{"formula": "bare tungsten(110) versus amorphous SiO2, OH coverage 4.1 nm⁻²", "case": "initial uptake of (cyclopentadienyl)tris(dimethylamido)hafnium after the inhibitor 1-hexyne (100 Pa; a layer with a one-molecule gap in each cell wherever it stays), p_precursor = 10 Pa", "xc": "transition-state theory on optB88-vdW//r²SCAN+rVV10 (no better than guessing on published processes)", "remark": "r2SCAN+rVV10 missed its lab check on sticking probabilities; first steps on ideal surfaces, not a film's selectivity; one patch of a glass that a learned potential made; the slab has a lower form; this approach missed its lab check on selectivity; uptake on W(110) is rough", "log10 of the W(110)/SiO2 uptake rate ratio at 150 °C": -31.7, "log10 of the W(110)/SiO2 uptake rate ratio at 250 °C": -27.7, "log10 of the W(110)/SiO2 uptake rate ratio at 350 °C": -25.0}